First-principles data

With r2SCAN+rVV10, we obtain for the reaction Ru(tmm)(CO)3 → C7H5O3Ru* + H* (by C-H scission; Ru(tmm)(CO)3 = tricarbonyl(trimethylenemethane)ruthenium) at a full inhibitor layer of methanethiol (bound by MeSH → CH3S* + ½ H2; 6.3 per nm²), less one molecule per cell, on bare (0001) face of ruthenium (lateral cell area: 1.57 nm²) (remark: an unconfirmed saddle; the inhibitors move aside, over an unknown barrier) a Bader charge of the reacting C atom at the transition state of -0.37 e and a Bader charge of the reacting H atom at the transition state of -0.04 e.